rVV10 gives a two-dimensional crystal of MoVTe4 (Cm) (number of layers: 1) (remark: doubtful) a work function of 4.92 eV.

r2SCAN gives a (010) slab of Ag3O4 (silver(II,III) oxide) (P2_1/c) (thickness t = 13.8 Å) a work function of 6.21 eV.

PBEsol gives the (100) surface of HfNi2Si2 (I4/mmm) (5.6 Å film) a work function of 4.66 eV.

r2SCAN gives a (100) slab of ThPd2Ge2 (thickness ≈ 8 Å) a work function of 4.20 eV.

SOGGA gives a Ta2NbSiC4(11-20) slab (P3m1) (thickness t = 8.2 Å) a work function of 4.03 eV.

HSE06 gives a (11-20) slab of PdTe (palladium monotelluride) (R3m) (thickness t = 5.5 Å) a work function of 5.05 eV.

PBEsol gives a MgPdGa(100) slab (I4mm) (thickness t = 8.1 Å) a work function of 3.88 eV.

PBEsol predicts that a Pd3AuIn(100) slab (Cmcm) (thickness t = 9.2 Å) has a work function of 4.96 eV.

BLYP predicts that an Au4Al(101) slab (I4/m) (thickness t = 11.6 Å) has a work function of 4.58 eV.

optB88-vdW predicts that a Sr2CaIr(010) slab (Pnma) (thickness t = 9.7 Å) (remark: doubtful: the k-mesh, or the interpolation on it, may be too coarse) has a work function of 2.54 eV.

HSE06 predicts that a (001) slab of BaMgAg (~9 Å thick, indexed on the ordered crystal's axes, outermost Ba replaced by Ca) has a work function of 2.81 eV.

HSE12s gives a La6Co2Pd(11-20) slab (P-31m) (thickness t = 10.4 Å) a work function of 2.63 eV.

HSEsol predicts that a MgYAl(10-10) slab (P6_3/mmc) (thickness t = 8.7 Å) has a work function of 3.64 eV.

r2SCAN predicts that a tetragonal Heusler FeRh2Sn(100) slab (thickness t = 6.1 Å) has a work function of 4.42 eV.

r2SCAN predicts that a HfTiNbN3(11-20) slab (P3m1) (thickness t = 6.2 Å) has a work function of 3.22 eV.

LDA gives a (110) slab of ZrTaRu (ca. 11 Å thick, outermost ruthenium exchanged for rhodium) a work function of 3.76 eV.

TASK gives the (100) surface of HfIr8 (I4/mmm) (8.2 Å film) a work function of 4.26 eV.

PBEsol predicts that a ScZn2Ga2(100) slab (I4/mmm) (thickness t = 5.9 Å) has a work function of 4.38 eV.

r2SCAN gives a sheet of NiSe (R-3m) (2 layers) a work function of 4.85 eV.

HSE06 predicts that a RhPt8Pd2(001) slab (C2/m) (thickness t = 17.8 Å) has a work function of 5.08 eV.

r2SCAN gives a CaTaIr(101) slab (P4/nmm) (thickness t = 7.5 Å) a work function of 3.60 eV.

HSE06 predicts that a Mo3GeSi5(010) slab (Imm2) (thickness t = 4.8 Å) has a work function of 4.88 eV.

HSE06 gives an Y4ScCu5(110) slab (P4/mmm) (thickness t = 9.6 Å) a work function of 3.25 eV.

HSE06 gives a (100) slab of AgCu7 (ca. 7 Å thick, outermost silver exchanged for nickel) a work function of 4.27 eV.